Calculated properties

Formula; Symmetry; Functional; Wavenumber of the lowest-lying optical phonon at the Brillouin zone centre (negative if imaginary) [cm^-1]
TiNbH4; R-3m; PET-OMat-S (machine-learned potential); 162.3
Li4AgBr5; I4/mmm; PET-MAD-S 1.6 (machine-learned potential); 35.98